Formula, System, Method, Remark, net growth per cycle of nickel at a deposition temperature of 400 °C [atoms/nm²], net growth per cycle of silicon at a deposition temperature of 400 °C [atoms/nm²]
thermal ALD cycle Ni(PF3)4 → purge → SiCl4 → purge → H2 → purge for NiSi2 on the Si-terminated (111) surface of NiSi2, "doses: 10 Pa for 2 s then 100 Pa for 10 s then 100 Pa for 10 s, with 5 s purges", a mean-field microkinetic model on RPBE//rev-vdW-DF2 (worse than guessing on published processes), "this model missed its lab check; no growth of NiSi2; that may be false, as this functional puts deposition too far uphill", 0.00, 0.00